First-principles data

- TaIr₂ (210) surface (space group Pnma): r²SCAN E_surf 2.61 J/m^2
- B2 IrAl (211) surface (space group Pm3̄m): r²SCAN E_surf 2.34 J/m^2
- HgCd₃Te₄ (310) surface (space group P4̄3m): r²SCAN+rVV10 E_surf 0.44 J/m^2
- Tl3PO4 (space group P63), (11-20) surface: r²SCAN+rVV10 E_surf 0.32 J/m^2
- Ta₇V₃O₂₀ (112) surface (space group Cmmm): r²SCAN (remark: may be polar) E_surf 1.55 J/m^2
- Ti₄Ru₃Pt (112) surface (space group Pmmm): r²SCAN E_surf 2.14 J/m^2
- Li₁₆O₇(O₂) (space group I4/mmm), (301) facet: r²SCAN E_surf 0.66 J/m^2
- NaAgGa₂O₄ (010) surface (space group Pc): r²SCAN E_surf 0.99 J/m^2
- Mo3C (space group P4/nmm), (110) surface: GGA-PBEsol E_surf 2.28 J/m^2
- In₂Te₂Se (011̄5) surface (space group R3̄m): r²SCAN (remark: perhaps lowered by a distortion) E_surf 0.07 J/m^2
- Sr₄GeTe₂ (111) surface (space group Pbam): r²SCAN+rVV10 E_surf 0.62 J/m^2
- Li₃Zn₂Be₂Al₃S₁₀ (105) surface (space group I4̄2d): r²SCAN (remark: may be polar) E_surf 0.75 J/m^2